Formula, System, Theory, Remark, ⁷¹Ga quadrupole coupling C_Q (eQV_zz/h) [MHz], EFG tensor asymmetry
a-InGaZnO4 model prepared by cooling at 3 K/ps, "Ga atom (bonded to 5 O; 2.11 Å from the defect) at an O vacancy holding two H (charge +2; as one H on metal and a hydroxyl; the missing O was bonded to 3 Ga; nearest metals Ga at 1.6 Å, Ga at 2.1 Å, Ga at 2.7 Å, Ga at 2.9 Å and In at 3.4 Å)", r²SCAN, such values missed their lab check; a learned potential made the glass; includes a lasting rearrangement of the glass, 22.1, 0.57